According to HISS, the (100) surface of UCuBi2 (space group P4/nmm) (4.5 Å film) (remark: not the ground state; doubtful: it includes the strain energy of another functional's geometry) has a surface energy σ of 0.35 J m-2.

At the PBEsol level, the C5Hf3NbV (010) surface (space group Imm2, orthorhombic) (6.7 Å thick film) shows a surface energy σ of 1.71 J m-2.

At the r2SCAN+SOC level, the Sb3Sc2Y (100) surface (space group I4/mmm, tetragonal) (4.2 Å thick film) (remark: doubtful: it includes the strain energy of another functional's geometry) shows a surface energy σ of 0.90 J m-2.

At the r2SCAN level, the GeOZr3 (110) surface (space group Cmcm, orthorhombic) (13.4 Å thick film) shows a surface energy σ of 1.91 J m-2.